Calculated properties

Formula & Space group & Case & Functional & Remark & Result \\
\hline
trigonal SnGeSSe$_3$ & P3m1, trigonal & uniaxial strain ε = +2% along [1$\bar{1}$00] & PET-MAD-S 1.6+D3(BJ) (machine-learned potential) & - & ΔE vs. the undeformed cell 2.400 meV/atom; stress along the uniaxial loading direction (positive for tension) 1.564 GPa \\
monoclinic GeSiN$_2$O & Cm, monoclinic & -2.25% (001) biaxial strain & CHGNet 0.3.0 (machine-learned potential) & - & ΔE vs. the undeformed cell 7.524 meV/atom; average in-plane stress (tensile positive) -3.921 GPa \\
C15 YFe2 & Fd-3m & -4.5% biaxial strain in the (111) plane & PBE & doubtful & ΔE vs. the undeformed cell 40.87 meV/atom \\
GeSi3O8 & Cmmm & -1.6% biaxial strain in the (001) plane & PET-OMAD-S+D3(BJ) (machine-learned potential) & - & ΔE vs. the undeformed cell 6.773 meV/atom; average in-plane stress (tensile positive) -8.717 GPa \\
rhombohedral RhCo & R$\bar{3}$m, rhombohedral & -3% (11$\bar{2}$0) biaxial strain & PBEsol & doubtful & ΔE vs. the undeformed cell 38.09 meV/atom \\
trigonal B$_2$NP & P3m1, trigonal & uniaxial strain ε = +3% along [0001] & PBEsol & - & ΔE vs. the undeformed cell 14.79 meV/atom; stress along the uniaxial loading direction (positive for tension) 17.66 GPa \\
hexagonal BN & P$\bar{6}$m2, hexagonal & [1$\bar{1}$00], [0001] shear strain component = +2.25% & LDA & - & ΔE vs. the undeformed cell 0.090 meV/atom; shear component of the stress tensor 0.140 GPa \\
rutile GeO2 & P42/mnm & +2% uniaxial strain along [100], other dimensions held & MACE-MPA-0 (machine-learned potential) & - & ΔE vs. the undeformed cell 3.170 meV/atom; stress along the uniaxial loading direction (positive for tension) 5.086 GPa \\
Bi2SSeTe & - & sheet, +1.5% biaxial strain in its plane & PBEsol & - & ΔE vs. the undeformed cell 2.854 meV/atom; mean in-plane stress (σ$_{xx}$ + σ$_{yy}$)/2 (negative in compression) 1.150 N/m \\
alpha-quartz SiO2 & P3221 & +1% biaxial strain in the (0001) plane & LAK & - & ΔE vs. the undeformed cell 0.269 meV/atom; average in-plane stress (tensile positive) 0.995 GPa \\
BaSrTi2O6 & P4mm & +1.6% biaxial strain in the (001) plane, other dimensions held & PBE & - & ΔE vs. the undeformed cell 7.191 meV/atom; average in-plane stress (tensile positive) 5.518 GPa \\
monoclinic ordered Ba$_{0.5}$Sr$_{0.5}$Si$_2$ & P2/m, monoclinic & +1.5% (010) biaxial strain, out-of-plane dimension fixed & PET-MAD-S 1.6 (machine-learned potential) & - & ΔE vs. the undeformed cell 3.859 meV/atom; average in-plane stress (tensile positive) 1.639 GPa \\
rhombohedral La$_4$HfTi$_3$O$_{14}$ & R$\bar{3}$m, rhombohedral & -3.6% (0001) biaxial strain, out-of-plane dimension fixed & PET-MAD-S 1.6+D3(BJ) (machine-learned potential) & - & ΔE vs. the undeformed cell 49.60 meV/atom; average in-plane stress (tensile positive) -18.48 GPa \\
karrooite (MgTi2O5) & Cmcm & +1% biaxial strain in the (001) plane & PBE & - & ΔE vs. the undeformed cell 2.324 meV/atom; average in-plane stress (tensile positive) 3.419 GPa \\
trigonal ordered Ge$_{0.25}$Si$_{0.75}$ & P3m1, trigonal & +2% (10$\bar{1}$0) biaxial strain, out-of-plane dimension fixed & PBE & - & ΔE vs. the undeformed cell 10.60 meV/atom; average in-plane stress (tensile positive) 3.821 GPa \\
tetragonal CsPbBr$_2$I & P4/mmm, tetragonal & -0.8% (100) biaxial strain & PET-OMat-S (machine-learned potential) & - & ΔE vs. the undeformed cell 0.826 meV/atom; average in-plane stress (tensile positive) -0.363 GPa \\